Simulation summary

[r2SCAN meta-GGA] Li4IrO4 in I4/m, (110) surface, 10.1 Å film (remark: not the ground state; doubtful: two programs disagree under PBEsol): magnetic moment = 0.33 μB per atom
[r2SCAN meta-GGA] Co₂Pd₃Ni₄ in C2/m, (001) face, t_film = 11.0 Å: magnetic moment = 0.91 μB per atom
[HSE06 hybrid DFT] Fe₈Sn in I4/mmm, (001) face, t_film = 3.6 Å: magnetic moment = 2.69 μB per atom
[rev-vdW-DF2] TiMnCoGe in F-43m, (110) face, t_film = 6.1 Å: magnetic moment = 0.45 μB per atom
[HSE06 hybrid DFT] CrAl₃, slab cut parallel to the (0001) plane, approx. thickness 9 Å, Zn instead of the outermost Al: magnetic moment = 0.95 μB per atom
[DFT (PBEsol)] Tl2MnCl2Br4 in I4/mmm, (101) surface, 11.4 Å film: magnetic moment = 0.33 μB per atom
[r2SCAN meta-GGA] Ca2NiWO6 in P21/c, (010) surface, 8.3 Å film: magnetic moment = 0.20 μB per atom
[HSE06 hybrid DFT] FeCoPdNi in P4mm, (110) face, t_film = 5.4 Å: magnetic moment = 1.62 μB per atom
[DFT (PBEsol)] FeIrB in Fdd2: magnetic moment = 0.77 μB per atom
[DFT (PBEsol)] MnRuCoGa in F-43m, (110) surface, 8.2 Å film: magnetic moment = 0.69 μB per atom
[HSE06 hybrid DFT] TmFe₂Si₂ in I4/mmm: magnetic moment = 0.79 μB per atom
[DFT (PBEsol)] hollandite-type MnO₂, (110) face, t_film = 6.9 Å (remark: not the ground state): magnetic moment = 1.00 μB per atom
[r2SCAN+rVV10] Co3Tl2O8 in C2/m: magnetic moment = 0.08 μB per atom
[HSE06 hybrid DFT] KRhF6 in R-3: magnetic moment = 0.25 μB per atom
[r2SCAN meta-GGA] TiRh₂, slab cut parallel to the (010) plane, approx. thickness 8 Å, Co instead of the outermost Rh (remark: doubtful): magnetic moment = 0.43 μB per atom
[HSE06 hybrid DFT] Gd₂CoAl₄Ge₂ in I4/mmm, (101) face, t_film = 8.0 Å: magnetic moment = 1.72 μB per atom
[DFT (PBEsol)] SrMnSb₂ in P4/nmm, (101) face, t_film = 4.1 Å (remark: not the ground state): magnetic moment = 0.91 μB per atom
[DFT (PBEsol)] HfTiV₂O₈, slab cut parallel to the (100) plane, thickness: approx. 10 Å, indexing: ordered cell: magnetic moment = 0.17 μB per atom
[DFT (PBEsol)] Fe₂PtNi in I-4m2, (100) face, t_film = 7.3 Å: magnetic moment = 1.72 μB per atom
[HSE06 hybrid DFT] Pu₂Pt in Pnma, (001) face, t_film = 9.2 Å: magnetic moment = 3.86 μB per atom
[HSE06 hybrid DFT] MnSbSe₂Br in Pnma, (001) face, t_film = 12.7 Å (remark: not the ground state): magnetic moment = 1.00 μB per atom
[r2SCAN+SOC] Gd₂Ge₂O₇ in C2/m: magnetic moment = 1.27 μB per atom
[HSE06 hybrid DFT] CrZrTaC₃ in Imm2, (010) face, t_film = 8.9 Å: magnetic moment = 0.44 μB per atom
[DFT (PBEsol)] VZnGa₂ in I-4m2, (100) face, t_film = 5.4 Å: magnetic moment = 0.45 μB per atom